Crystal	Symmetry	Functional	Result
MoTi$_{2}$Zn	#225	DFT-r2SCAN	11 component of the elastic stiffness tensor in Voigt notation 208 GPa; 12 component of the elastic stiffness tensor in Voigt notation 129 GPa; 44 component of the elastic stiffness tensor in Voigt notation 57.7 GPa
SiAsS3	C2/m	r²SCAN+rVV10	11 component of the elastic stiffness tensor in Voigt notation 29.2 GPa; 12 component of the elastic stiffness tensor in Voigt notation 5.6 GPa; 13 component of the elastic stiffness tensor in Voigt notation 10.7 GPa; 22 component of the elastic stiffness tensor in Voigt notation 146 GPa; 23 component of the elastic stiffness tensor in Voigt notation 13.7 GPa; 33 component of the elastic stiffness tensor in Voigt notation 27.5 GPa
Bi$_{2}$O$_{8}$WY	#65	DFT-r2SCAN	11 component of the elastic stiffness tensor in Voigt notation 274 GPa; 12 component of the elastic stiffness tensor in Voigt notation 17.8 GPa; 13 component of the elastic stiffness tensor in Voigt notation 75.9 GPa; 22 component of the elastic stiffness tensor in Voigt notation 287 GPa; 23 component of the elastic stiffness tensor in Voigt notation 135 GPa; 33 component of the elastic stiffness tensor in Voigt notation 292 GPa
CoMg$_{2}$Y	#2	DFT-r2SCAN	44 component of the elastic stiffness tensor in Voigt notation 26.8 GPa; 55 component of the elastic stiffness tensor in Voigt notation 5.3 GPa; 66 component of the elastic stiffness tensor in Voigt notation 29.7 GPa; 14 component of the elastic stiffness tensor in Voigt notation 3.6 GPa; 15 component of the elastic stiffness tensor in Voigt notation 2.0 GPa; 16 component of the elastic stiffness tensor in Voigt notation 3.9 GPa